* (101) surface of α-cristobalite SiO2 with 4.9 Q³ silanols/nm², band of the Si-O stretch of OH bonded to Si (the lower in wavenumber of 2 such; one mode per cell) at the reacting site after the step O-SiMe3* + ZnEt2 → O-ZnEt* + SiMe3Et (earlier: SiMe3(NMe2) binds at O-H and loses NMe2 as HNMe2), lateral cell size 1.6 nm²: r2SCAN+rVV10 (remark: the product may have lower forms) average interatomic distance in the bonds that stretch 1.639 angstrom, Cartesian spring constant between the bonded atoms along the internuclear axis 24.5 eV/Å²